First-principles data

1. a-Ga-Zn-O (cation ratio Ga:Zn = 1:2), Zn atom (bonded to 4 O; 3.58 Å from the defect) at an O vacancy holding one H (charge +1; as H on metal; the missing O was bonded to 1 Ga and 2 Zn; nearest metals Ga at 1.8 Å, Zn at 1.9 Å, Zn at 2.4 Å, Zn at 3.3 Å and Zn at 3.4 Å): DFT (r2SCAN) (remark: not checked against measurements; a learned potential made the glass; without the cell's charged background, about 0.2 eV higher per unit of positive charge; with the core hole its sign may differ) Zn 1s BE shift (initial state only) vs. mean Zn BE of the defect-free film -0.09 eV, defect-induced initial-state shift in the Zn 1s binding energy of the same atom 0.08 eV
2. a-In-Zn-O (cation ratio In:Zn = 1:2), Zn atom (bonded to 4 O; 2.71 Å from the defect) at an O vacancy holding one H (charge -1; as H on metal; the missing O was bonded to 2 In and 2 Zn; nearest metals Zn at 1.9 Å, In at 2.1 Å, In at 2.3 Å, Zn at 2.7 Å and Zn at 3.2 Å): DFT (r2SCAN) (remark: not checked against measurements; a learned potential made the glass; it may ionize in a larger cell; metals trap two of the electrons, and in HSE06 such forms are almost never as stable as charge +1; without the cell's charged background, about 0.2 eV higher per unit of positive charge; with the core hole its sign may differ) Zn 1s BE shift (initial state only) vs. mean Zn BE of the defect-free film 0.06 eV, defect-induced initial-state shift in the Zn 1s binding energy of the same atom 0.15 eV
3. amorphous In-Zn oxide (In:Zn = 1:3), Zn atom (bonded to 4 O; 3.17 Å from the defect) at interstitial H (charge -1; as a hydroxyl; nearest metals Zn at 2.5 Å, Zn at 2.6 Å, Zn at 2.7 Å, Zn at 2.7 Å and In at 2.9 Å): DFT (r2SCAN) (remark: not checked against measurements; a learned potential made the glass; it may ionize in a larger cell; metals trap two of the electrons, and in HSE06 such forms are almost never as stable as charge +1; includes a lasting rearrangement of the glass; without the cell's charged background, about 0.2 eV higher per unit of positive charge; with the core hole its sign may differ) Zn 1s BE shift (initial state only) vs. mean Zn BE of the defect-free film -0.10 eV, defect-induced initial-state shift in the Zn 1s binding energy of the same atom 0.01 eV
4. amorphous In-Ga-Zn oxide (In:Ga:Zn = 2:1:3), Zn atom (with a share of the trapped electrons; neighbours O at 1.94, 1.97 and 2.35 Å; nearest metal Ga at 2.39 Å; 3.24 Å from the defect) at an O vacancy holding one H (charge -1; as H on metal; the missing O was bonded to 1 In and 3 Zn; nearest metals Zn at 2.0 Å, Zn at 2.2 Å, In at 2.2 Å, Zn at 2.4 Å and Zn at 3.2 Å): DFT (r2SCAN) (remark: not checked against measurements; a learned potential made the glass; it may ionize in a larger cell; metals trap two of the electrons, and in HSE06 such forms are almost never as stable as charge +1; without the cell's charged background, about 0.2 eV higher per unit of positive charge; with the core hole its sign may differ) Zn 1s BE shift (initial state only) vs. mean Zn BE of the defect-free film 0.64 eV, defect-induced initial-state shift in the Zn 1s binding energy of the same atom 0.17 eV
5. a-InGaZnO (In:Ga:Zn = 1:3:6), Zn atom (neighbours O at 1.88, 1.93 and 1.99 Å; nearest metal Zn at 2.73 Å; 3.28 Å from the defect) at an O vacancy (charge +2; the missing O was bonded to 2 Ga and 1 Zn; nearest metals Ga at 1.8 Å, Zn at 1.9 Å, Ga at 2.7 Å, In at 3.1 Å and Zn at 3.1 Å): DFT (r2SCAN) (remark: not checked against measurements; a learned potential made the glass; without the cell's charged background, about 0.2 eV higher per unit of positive charge; with the core hole its sign may differ) Zn 1s BE shift (initial state only) vs. mean Zn BE of the defect-free film 1.18 eV, defect-induced initial-state shift in the Zn 1s binding energy of the same atom 0.48 eV
6. a-InGaZnO (In:Ga:Zn = 1:3:2), Zn atom (neighbours O at 1.87, 1.92, 1.97 and 2.30 Å; nearest metal Ga at 2.87 Å; 2.61 Å from the defect) at an O vacancy (charge +2; the missing O was bonded to 2 Ga and 1 Zn; nearest metals Ga at 1.9 Å, Zn at 2.6 Å, Ga at 2.6 Å, Ga at 3.3 Å and Zn at 3.4 Å): DFT (r2SCAN) (remark: not checked against measurements; a learned potential made the glass; without the cell's charged background, about 0.2 eV higher per unit of positive charge; with the core hole its sign may differ) Zn 1s BE shift (initial state only) vs. mean Zn BE of the defect-free film 0.06 eV, defect-induced initial-state shift in the Zn 1s binding energy of the same atom -0.20 eV
7. a-Ga-Zn-O (cation ratio Ga:Zn = 1:1), Zn atom (bonded to 4 O; 3.07 Å from the defect) at interstitial H (charge +1; as a hydroxyl; nearest metals Ga at 2.4 Å, Ga at 2.5 Å, Ga at 2.6 Å, Zn at 2.9 Å and Zn at 3.1 Å): DFT (r2SCAN) (remark: not checked against measurements; a learned potential made the glass; includes a lasting rearrangement of the glass; without the cell's charged background, about 0.2 eV higher per unit of positive charge; with the core hole its sign may differ) Zn 1s BE shift (initial state only) vs. mean Zn BE of the defect-free film -0.19 eV, defect-induced initial-state shift in the Zn 1s binding energy of the same atom -0.10 eV
8. a-In-Zn-O (cation ratio In:Zn = 1:1), Zn atom (bonded to 4 O; 3.29 Å from the defect) at an O vacancy with one H 4.1 Å away (charge -1; as H on metal; the missing O was bonded to 2 In and 2 Zn; the metals nearest to the vacant site are Zn at 1.6 Å, In at 1.8 Å, In at 2.5 Å, In at 3.1 Å and Zn at 3.3 Å): DFT (r2SCAN) (remark: not checked against measurements; a learned potential made the glass; metals trap two of the electrons, and in HSE06 such forms are almost never as stable as charge +1; without the cell's charged background, about 0.2 eV higher per unit of positive charge; with the core hole its sign may differ) Zn 1s BE shift (initial state only) vs. mean Zn BE of the defect-free film -0.08 eV, defect-induced initial-state shift in the Zn 1s binding energy of the same atom 0.17 eV
9. a-Ga-Zn-O (cation ratio Ga:Zn = 1:5), Zn atom (bonded to 5 O; to 4 O without the defect; 2.73 Å from the defect) at interstitial H (charge -1; as a hydroxyl; nearest metals Zn at 2.4 Å, Zn at 2.6 Å, Zn at 2.7 Å, Zn at 2.7 Å and Zn at 2.7 Å): DFT (r2SCAN) (remark: not checked against measurements; a learned potential made the glass; metals trap two of the electrons, and in HSE06 such forms are almost never as stable as charge +1; includes a lasting rearrangement of the glass; without the cell's charged background, about 0.2 eV higher per unit of positive charge; with the core hole its sign may differ) Zn 1s BE shift (initial state only) vs. mean Zn BE of the defect-free film -0.20 eV, defect-induced initial-state shift in the Zn 1s binding energy of the same atom -0.13 eV
10. amorphous In-Zn oxide (In:Zn = 5:1), Zn atom (bonded to 3 O; to 4 O without the defect; 2.40 Å from the defect) at interstitial H (charge -1; as a hydroxyl; nearest metals Zn at 2.4 Å, In at 2.6 Å, In at 2.6 Å, In at 2.7 Å and In at 2.9 Å): DFT (r2SCAN) (remark: not checked against measurements; a learned potential made the glass; metals trap two of the electrons, and in HSE06 such forms are almost never as stable as charge +1; includes a lasting rearrangement of the glass; without the cell's charged background, about 0.2 eV higher per unit of positive charge; with the core hole its sign may differ) Zn 1s BE shift (initial state only) vs. mean Zn BE of the defect-free film 0.72 eV, defect-induced initial-state shift in the Zn 1s binding energy of the same atom 0.69 eV
11. amorphous In-Ga-Zn oxide (In:Ga:Zn = 5:1:6), Zn atom (bonded to 5 O; 3.60 Å from the defect) at an O vacancy holding two H (charge 0; as two H on metals; the missing O was bonded to 1 In and 2 Zn; nearest metals Zn at 1.9 Å, In at 2.1 Å, Zn at 2.1 Å, Zn at 2.8 Å and Zn at 3.0 Å): DFT (r2SCAN) (remark: not checked against measurements; a learned potential made the glass; includes a lasting rearrangement of the glass; with the core hole its sign may differ) Zn 1s BE shift (initial state only) vs. mean Zn BE of the defect-free film 0.01 eV, defect-induced initial-state shift in the Zn 1s binding energy of the same atom 0.02 eV
12. amorphous In-Zn oxide (In:Zn = 1:5), Zn atom (bonded to 4 O; 3.69 Å from the defect) (the higher in shift of 2 such) at an O vacancy holding one H (charge -1; as H on metal; the missing O was bonded to 2 In and 2 Zn; nearest metals Zn at 1.8 Å, Zn at 2.0 Å, In at 2.3 Å, In at 2.7 Å and Zn at 3.4 Å): DFT (r2SCAN) (remark: not checked against measurements; a learned potential made the glass; it may ionize in a larger cell; metals trap two of the electrons, and in HSE06 such forms are almost never as stable as charge +1; without the cell's charged background, about 0.2 eV higher per unit of positive charge; with the core hole its sign may differ) Zn 1s BE shift (initial state only) vs. mean Zn BE of the defect-free film 0.25 eV, defect-induced initial-state shift in the Zn 1s binding energy of the same atom 0.07 eV
13. a-Ga-Zn-O (cation ratio Ga:Zn = 2:1), Zn atom (bonded to 3 O and 1 H; to 4 O without the defect; 1.71 Å from the defect) at an O vacancy holding one H (charge +1; as H on metal; the missing O was bonded to 2 Ga and 1 Zn; nearest metals Ga at 1.7 Å, Zn at 1.8 Å, Ga at 3.0 Å, Zn at 3.3 Å and Ga at 3.5 Å): DFT (r2SCAN) (remark: not checked against measurements; a learned potential made the glass; without the cell's charged background, about 0.2 eV higher per unit of positive charge; with the core hole its sign may differ) Zn 1s BE shift (initial state only) vs. mean Zn BE of the defect-free film 0.27 eV, defect-induced initial-state shift in the Zn 1s binding energy of the same atom 0.73 eV